Calculated properties

In<sub>2</sub>Ga<sub>3</sub>PAs<sub>4</sub> (R3m) by SevenNet-l3i5+D3(BJ) (machine-learned potential) → mean atomic volume 25 Å³ per atom
Sn<sub>3</sub>CO<sub>8</sub> (P3m1) by MACE-MPA-0 (machine-learned potential) → heat of formation -1.1 eV/atom
LuYSi<sub>2</sub>O<sub>7</sub> (C2/c) by SevenNet-l3i5 (machine-learned potential) → polycrystalline shear modulus in the Voigt-Reuss-Hill approximation 61.84 GPa, E<sub>Hill</sub> 162.5 GPa, ν<sub>VRH</sub> 0.314, speed of sound (longitudinal, polycrystalline) 6.758 km/s, shear sound speed (polycrystalline) 3.519 km/s, elastic Debye temperature θ<sub>D</sub> 497.8 K
tin monoxide (Fm-3m) by r2SCAN+rVV10 → heat of formation -0.9 eV/atom; vs experiment: SnO (P4/nmm): formation enthalpy -1.481 eV/atom (298 K)
PdNiGeSi (P4mm), +1.6% biaxial strain in the (100) plane by r2SCAN → mean density of states in a window of roughly ±0.2 eV centred on E<sub>F</sub> 0.282 states/eV per atom
MgPbO2 (P4/nmm), +1.6% uniaxial strain along [001] by PBEsol → lowest optical phonon frequency at Γ (imaginary shown as negative) -95.71 cm-1, direction-averaged optical dielectric constant 4.378
trigonal magnesium antimonide, -2.25% biaxial strain in the (0001) plane, other dimensions held by HSEsol → computed minimum direct band gap 2.000 eV
bismuth selenochloride (Pnma) by PBE → ε(0) 21